Simulation summary

Q: What does LAK give for Ge₂SiC (P-4m2, #115) (biaxially strained by -2% in the (100) plane)?
A: The density of states within about 0.2 eV of the Fermi level is 0.023 states/eV per atom, the energy relative to the unstrained cell is 11.43 meV/atom and the mean in-plane stress, positive in tension is -5.694 GPa.

Task: estimate the r2SCAN meta-GGA result for Nb₄RuAlC₂ (P-3m1, #164) (+6.75% shear deformation between [0001] and [11-20]).
Answer: mean distance to the nearest neighbour 2.301 Å, shortest distance from C to its first shell of neighbours 2.159 Å and longest distance from C to its first shell of neighbours 2.208 Å

Task: estimate the vdW-DF-cx result for InGaBi₂ (P-4m2, #115) (remark: doubtful).
Answer: density of states within about 0.2 eV of the Fermi level 0.255 states/eV per atom

Q: What does MACE-MPA-0 (machine-learned potential) give for Hf₂PtNiSn₂ (R3m, #160) (biaxially strained by -1.5% in the (0001) plane)?
A: The energy relative to the unstrained cell is 7.117 meV/atom and the mean in-plane stress, positive in tension is -3.819 GPa.

Q: What does LAK give for Hf₂GeSiO₈ (I-4m2, #119)?
A: The mean electron effective mass is 0.57 m_e.

Task: estimate the DFT (PBEsol) result for a sheet of YCl₃ (yttrium chloride) (keeping the InCl₃ lattice).
Answer: ionization energy 8.2 eV

As measured, MgGeO3 (R-3) has a longitudinal speed of sound of 7.97 km/s (ilmenite structure, polycrystal) and a transverse speed of sound of 4.21 km/s (ilmenite structure, polycrystal).
Task: estimate the r2SCAN meta-GGA result for ilmenite-type magnesium metagermanate (R-3, #148).
Answer: elastic constant C33 313.9 GPa, elastic constant C44 91.71 GPa, Poisson's ratio (Hill average) 0.259, longitudinal speed of sound in a polycrystal 8.180 km/s, transverse speed of sound in a polycrystal 4.662 km/s and elastic Debye temperature 723.5 K

Q: What does SevenNet-l3i5 (machine-learned potential) give for In₄SbAs₃ (P3m1, #156) (biaxially strained by -0.8% in the (0001) plane)?
A: The energy relative to the unstrained cell is 1.018 meV/atom and the mean in-plane stress, positive in tension is -0.660 GPa.

Q: What does DFT (PBE) give for Be2GaN2Cl (P-6m2)?
A: The volume is 10 Å³/atom.

Q: What does r2SCAN meta-GGA give for LiCuCl2 (R-3m) (at 3 GPa)?
A: The mean electron effective mass is 0.41 m_e.

Q: What does Stillinger-Weber (force field) give for HgZnS₂ (P6₃mc, #186)?
A: The lowest optical phonon at the zone centre (negative if imaginary) is 38.84 cm⁻¹.

Q: What does MACE-MPA-0 (machine-learned potential) give for MgCdZn₂O₄ (C2, #5) (C2 atomic arrangement)?
A: The volume is 14 Å³/atom.

Q: What does DFT (PBEsol) give for SrHfS₃ (strontium hafnium sulfide) (P3m1, #156)?
A: The hole mass (harmonic mean over directions) is 0.635 m_e, the shear modulus (Hill average) is 23.99 GPa, the Young's modulus (Hill average) is 64.61 GPa, the elastic constant C11 is 114.2 GPa and the elastic constant C12 is 78.74 GPa.

Task: estimate the SevenNet-l3i5 (machine-learned potential) result for Nb₃Ta₃PtAl (R3, #146).
Answer: bulk modulus 192 GPa

Task: estimate the SevenNet-l3i5 (machine-learned potential) result for Zr₃HfO₈ (I-42m, #121).
Answer: energy relative to the P-4m2 order -1.315 meV/atom

Q: What does DFT (PBE) give for Sb₂TaReO₈ (I-4, #82)?
A: The volume is 13 Å³/atom.